Calculated properties

- CH3N(CH)NH2* fragmentation step giving CH3NCH* + NH2* on an Rh(111) slab: harmonic transition-state theory on optB88-vdW//rev-vdW-DF2 (remark: the same calculation in rev-vdW-DF2 missed its lab check on barriers) log10 of the forward rate constant in s⁻¹ (200 °C) 11.7, log10 of the forward rate constant in s⁻¹ (300 °C) 12.0, log10 of the forward rate constant in s⁻¹ (400 °C) 12.3, log10 of the backward rate constant in s⁻¹ (300 °C, per site at unit coverages) -0.8
- hydrogenated amorphous silicon carbide (SiC:H) with 42% H (modelled as Si40C44H60), one Xe atom, at one cell's lowest site, centred 2.22 Å from the nearest atom of the undisturbed glass, closest contact Xe to H 2.44 Å, at rest: r²SCAN+rVV10 (remark: the glass is a bond-switching model) Bader charge of Xe 0.05 e, largest displacement of an atom of the glass 0.35 Å, strain energy of the glass 0.23 eV